Computed values

According to r2SCAN meta-GGA, tetragonal TiH2 (#139) (constrained to the ZrH2 lattice) has a mean density of states in a window of roughly ±0.2 eV centred on EF of 0.372 states/eV per atom, a mean carrier speed at the Fermi energy of 2.530 10⁵ m/s, a Drude plasma energy ħω_p averaged over directions of 2.673 eV, an ab-plane unscreened plasma frequency of 2.627 eV, a bare c-axis plasma frequency ωp,c of 2.761 eV and a bulk resistivity × MFP, directional mean of 21.66 10⁻¹⁶ Ω m².
According to DFT (PBEsol), B2 LaMg (#221) has a mean density of states in a window of roughly ±0.2 eV centred on EF of 1.014 states/eV per atom, a mean carrier speed at the Fermi energy of 3.729 10⁵ m/s, a Drude plasma energy ħω_p averaged over directions of 3.823 eV and a bulk resistivity × MFP, directional mean of 14.41 10⁻¹⁶ Ω m².
At the r2SCAN meta-GGA level, B2 AlRu shows a mean density of states in a window of roughly ±0.2 eV centred on EF of 0.767 states/eV per atom and a mean carrier speed at the Fermi energy of 5.739 10⁵ m/s.
At the vdW-DF-C09 level, SrAl2Si2 (P-3m1) shows a mean density of states in a window of roughly ±0.2 eV centred on EF of 0.141 states/eV per atom.
At the r2SCAN meta-GGA level, phi-In2Ag shows a mean density of states in a window of roughly ±0.2 eV centred on EF of 0.377 states/eV per atom.
At the WC level, Sr2N (R-3m) shows a mean density of states in a window of roughly ±0.2 eV centred on EF of 0.270 states/eV per atom, a mean carrier speed at the Fermi energy of 5.512 10⁵ m/s, a Drude plasma energy ħω_p averaged over directions of 2.697 eV, an ab-plane unscreened plasma frequency of 3.226 eV, a bare c-axis plasma frequency ωp,c of 1.007 eV and a bulk resistivity × MFP, directional mean of 37.26 10⁻¹⁶ Ω m².
According to DFT (PBEsol), L12 Pd3Sc has a mean density of states in a window of roughly ±0.2 eV centred on EF of 0.727 states/eV per atom, a mean carrier speed at the Fermi energy of 3.529 10⁵ m/s, an isotropic shear modulus μ (Hill approximation) of 71.34 GPa, a polycrystalline Young's modulus (Hill) of 187.6 GPa, a single-crystal elastic constant C11 of 229.2 GPa and a single-crystal elastic constant C12 of 138.6 GPa.
At the revPBE level, trigonal Sn2CuNi (#164) (constrained to the AuCuSn2 lattice) shows a mean density of states in a window of roughly ±0.2 eV centred on EF of 0.613 states/eV per atom and a mean carrier speed at the Fermi energy of 6.256 10⁵ m/s.
At the DFT-LDA level, InTe-II shows a mean density of states in a window of roughly ±0.2 eV centred on EF of 0.424 states/eV per atom and a mean carrier speed at the Fermi energy of 10.88 10⁵ m/s.
According to vdW-DF2, cubic NiMo3 (#221) has a mean density of states in a window of roughly ±0.2 eV centred on EF of 0.926 states/eV per atom and a mean carrier speed at the Fermi energy of 4.947 10⁵ m/s.
According to DFT (PBEsol), IrPtSi2 (P4/mmm) has a mean density of states in a window of roughly ±0.2 eV centred on EF of 0.648 states/eV per atom, a mean carrier speed at the Fermi energy of 5.707 10⁵ m/s, a Drude plasma energy ħω_p averaged over directions of 7.525 eV, an ab-plane unscreened plasma frequency of 6.923 eV, a bare c-axis plasma frequency ωp,c of 8.602 eV and a bulk resistivity × MFP, directional mean of 6.649 10⁻¹⁶ Ω m².
At the WC level, fcc La (Fm-3m) (-2% biaxial strain in the (001) plane) shows a mean density of states in a window of roughly ±0.2 eV centred on EF of 1.727 states/eV per atom and a mean carrier speed at the Fermi energy of 4.855 10⁵ m/s.
According to WC, rhombohedral TiTaC (#160) (constrained to the ZrTiC lattice) has a mean density of states in a window of roughly ±0.2 eV centred on EF of 0.751 states/eV per atom and a mean carrier speed at the Fermi energy of 3.403 10⁵ m/s.
At the DFT-LDA level, half-Heusler PdMgSb shows a mean density of states in a window of roughly ±0.2 eV centred on EF of 0.398 states/eV per atom and a mean carrier speed at the Fermi energy of 8.345 10⁵ m/s.
According to optB88-vdW, cubic GaRhLi2 (#216) (constrained to the Li2AuGa lattice) has a mean density of states in a window of roughly ±0.2 eV centred on EF of 0.376 states/eV per atom and a mean carrier speed at the Fermi energy of 6.923 10⁵ m/s.
At the DFT-LDA level, hexagonal Nb2TiC (#194) shows a mean density of states in a window of roughly ±0.2 eV centred on EF of 1.079 states/eV per atom.
According to DFT (PBEsol), Be (P63/mmc) (-1.2% uniaxial strain along [0001]) has a mean density of states in a window of roughly ±0.2 eV centred on EF of 0.062 states/eV per atom, a Drude plasma energy ħω_p averaged over directions of 5.846 eV, an ab-plane unscreened plasma frequency of 6.255 eV, a bare c-axis plasma frequency ωp,c of 4.927 eV, a bulk resistivity × MFP, directional mean of 18.23 10⁻¹⁶ Ω m² and a basal-plane ρλ of 16.35 10⁻¹⁶ Ω m².
According to AM05, NiB (Cmcm) (-3.6% biaxial strain in the (100) plane, other dimensions held) has a mean density of states in a window of roughly ±0.2 eV centred on EF of 0.259 states/eV per atom, a mean carrier speed at the Fermi energy of 4.695 10⁵ m/s, an elastic strain energy of 46.32 meV atom⁻¹ and a half-trace of the in-plane stress tensor (compression negative) of -28.76 GPa.
At the optB86b-vdW level, rhombohedral Ta2W3 (#166) shows a mean density of states in a window of roughly ±0.2 eV centred on EF of 0.406 states/eV per atom.
At the WC level, hexagonal TiTa2CN2 (#187) shows a mean density of states in a window of roughly ±0.2 eV centred on EF of 0.697 states/eV per atom.
At the DFT-LDA level, YHg (Pm-3m) shows a mean density of states in a window of roughly ±0.2 eV centred on EF of 1.091 states/eV per atom and a mean carrier speed at the Fermi energy of 3.462 10⁵ m/s.
At the DFT-LDA level, tetragonal NbHfC2 (#141) shows a mean density of states in a window of roughly ±0.2 eV centred on EF of 0.268 states/eV per atom.
According to DFT (PBE), tetragonal AgTi2 (#139) ((001) biaxial strain, ε = +1.5%) has a mean density of states in a window of roughly ±0.2 eV centred on EF of 0.581 states/eV per atom, a mean carrier speed at the Fermi energy of 3.630 10⁵ m/s, an elastic strain energy of 1.033 meV atom⁻¹ and a half-trace of the in-plane stress tensor (compression negative) of 1.038 GPa.
At the r2SCAN meta-GGA level, NaTl-type ZnLi shows a mean density of states in a window of roughly ±0.2 eV centred on EF of 0.291 states/eV per atom, a mean carrier speed at the Fermi energy of 10.66 10⁵ m/s, an isotropic shear modulus μ (Hill approximation) of 30.29 GPa, a polycrystalline Young's modulus (Hill) of 74.87 GPa, a single-crystal elastic constant C11 of 65.49 GPa and a single-crystal elastic constant C12 of 38.12 GPa.